DFT results

- Ca1 Cu3 Ni4 O12(110) surface [Im3̄]: r2SCAN meta-GGA surface energy 1.3 J/m2
- Ca2AuSi2 [C2/m], (10-1) surface: r2SCAN meta-GGA surface energy 0.9 J/m2
- Bi8 Se3(011̄8) surface [R3̄m]: r2SCAN+rVV10 surface energy 0.5 J/m2
- H5As3O10 [P-1], (01-1) surface: r2SCAN+rVV10 surface energy 0.3 J/m2
- Bi2 O6 Sr1(101̄2) surface [P3̄1m]: r2SCAN meta-GGA surface energy 1.0 J/m2
- Sc6 Se1 Te2(112̄0) surface [P6̄2m]: r2SCAN meta-GGA surface energy 1.1 J/m2
- Fe5 Ga3 Ge2(112) surface [Cmcm]: r2SCAN meta-GGA surface energy 1.5 J/m2
- Al8 Fe4 Y1(211) surface [I4/mmm]: r2SCAN meta-GGA surface energy 1.9 J/m2